{"compound": "CuAu-type In0.5Ga0.5As", "system": "Pd atom occupying a Ga lattice site (PdGa), net spin moment: 0 μB for charge +1, 1 μB for charge 0", "method": "HSE06", "remark": "from an extrapolated curve; such barriers missed their lab check, and real ones can be far lower", "classical capture barrier from the configuration-coordinate curves (electron capture at charge +1) [eV]": 0.76}
{"compound": "β-gallium sesquioxide", "system": "Na atom occupying a Ga lattice site (NaGa), Ga site with O coordination number 6 and average bond distance 2.00 Å, supercell moment 2 μB for charge +2, 1 μB for charge +1", "method": "HSE06", "remark": "from an extrapolated curve; such barriers missed their lab check, and real ones can be far lower", "classical capture barrier from the configuration-coordinate curves (electron capture at charge +2) [eV]": 1.81}
{"compound": "corundum (aluminum(III) oxide)", "system": "Mo atom occupying an Al lattice site (MoAl), net spin moment: 3 μB for charge 0, 2 μB for charge -1", "method": "DD-r2SCAN", "remark": "the carrier changes its orbital on the way; from an extrapolated curve; such barriers missed their lab check, and real ones can be far lower", "classical capture barrier from the configuration-coordinate curves (electron capture at charge 0) [eV]": 0.27}
{"compound": "cadmium(II) telluride", "system": "Mo atom occupying a Cd lattice site (MoCd), net spin moment: 2 μB for charge +2, 3 μB for charge +1", "method": "HISS", "remark": "from an extrapolated curve; such barriers missed their lab check, and real ones can be far lower", "classical capture barrier from the configuration-coordinate curves (electron capture at charge +2) [eV]": 0.95}
{"compound": "boron nitride", "space_group": "F-43m", "system": "Mn atom occupying a B lattice site (MnB), net magnetization 3 μB (q = +1), 4 μB (q = 0), metastable geometry for q = +1", "method": "DD-r2SCAN", "remark": "the carrier changes its orbital on the way; from an extrapolated curve; such barriers missed their lab check, and real ones can be far lower", "classical capture barrier from the configuration-coordinate curves (hole capture at charge 0) [eV]": 0.83}
{"compound": "wurtzite GaN", "space_group": "P63mc", "system": "Cd on Ga's site next to Cd on Ga's site, net spin 2 μB at charge 0 and 1 μB at charge -1", "method": "HISS", "remark": "the carrier changes its orbital on the way; from an extrapolated curve; such barriers missed their lab check, and real ones can be far lower", "classical capture barrier from the configuration-coordinate curves (hole capture at charge -1) [eV]": 0.01}
{"compound": "ordered Hf0.5Zr0.5O2", "space_group": "Pc", "system": "vacant Hf site (VHf), net magnetization 0 μB (q = -2), 1 μB (q = -3), metastable geometry for q = -3", "method": "HISS", "remark": "a lower electronic state was found; one charge is never the lowest (negative U); one vibration describes it poorly; from an extrapolated curve; such barriers missed their lab check, and real ones can be far lower", "classical capture barrier from the configuration-coordinate curves (electron capture at charge -2) [eV]": 0.15, "Marcus capture barrier (electron capture at charge -2) [eV]": 0.01}
{"compound": "germanium", "system": "C–N defect pair (CGe–NGe), net spin moment: 1 μB for charge 0, 0 μB for charge -1", "method": "DD-r2SCAN", "remark": "from an extrapolated curve; such barriers missed their lab check, and real ones can be far lower", "classical capture barrier from the configuration-coordinate curves (hole capture at charge -1) [eV]": 0.12}
{"compound": "β-trisilicon tetranitride", "space_group": "P6_3/m", "system": "Hf–O defect pair (Hf_Si–O_i), net spin moment: 0 μB for charge 0, 1 μB for charge -1", "method": "HSE06", "remark": "a lower electronic state was found; one charge is never the lowest (negative U); the carrier changes its orbital on the way; one vibration describes it poorly; from an extrapolated curve; such barriers missed their lab check, and real ones can be far lower", "classical capture barrier from the configuration-coordinate curves (electron capture at charge 0) [eV]": 0.11}
{"compound": "tetragonal SrTiO3", "space_group": "I4/mcm", "system": "W on Ti's site, net spin 0 μB at charge +2 and 1 μB at charge +1", "method": "HISS", "remark": "depends on the cell's size; may include a distortion of the host itself; such barriers missed their lab check, and real ones can be far lower", "classical capture barrier from the configuration-coordinate curves (electron capture at charge +2) [eV]": 0.09, "classical capture barrier from the configuration-coordinate curves (hole capture at charge +1) [eV]": 1.70}
{"compound": "anatase (titanium(IV) oxide)", "system": "vanadium atom occupying a Ti lattice site, net spin moment: 1 μB for charge 0, 2 μB for charge -1", "method": "HSE06", "remark": "the host also self-traps holes; from an extrapolated curve; such barriers missed their lab check, and real ones can be far lower", "classical capture barrier from the configuration-coordinate curves (hole capture at charge -1) [eV]": 1.27}
{"compound": "gallium monoarsenide", "system": "O–vacancy defect pair (OAs–VGa), net spin moment: 2 μB for charge 0, 1 μB for charge -1", "method": "HISS", "remark": "the carrier changes its orbital on the way; from an extrapolated curve; such barriers missed their lab check, and real ones can be far lower", "classical capture barrier from the configuration-coordinate curves (electron capture at charge 0) [eV]": 0.64, "classical capture barrier from the configuration-coordinate curves (hole capture at charge -1) [eV]": 0.05}